Ag2IBr (space group P4/mmm) by PBE+D3 (remark: doubtful) → density of electronic states g(E) within roughly 0.2 eV on either side of the Fermi level 0.051 states/eV per atom
PbSiC2 (space group R3m) by LDA → C33 345.3 GPa, C44 82.75 GPa
NaAuC2N2 (space group R-3), -0.5% biaxial strain in the (0001) plane by PBEsol (remark: doubtful) → hole effective mass (harmonic mean over directions) 0.307 mₑ
Si2C (disilicon carbide) (space group P3m1) by PBEsol → cell volume per atom 12.6 Å³/atom